Simulation summary

- am-InGaZnO4, O atom (bonded to 1 Ga and 3 Zn at 1.87 to 2.19 Å), sample 8, generated by quenching, no defect introduced: r²SCAN (remark: such values missed their lab check; a learned potential made the glass) quadrupole coupling C_Q of ¹⁷O 3.43 MHz, field-gradient asymmetry η 0.34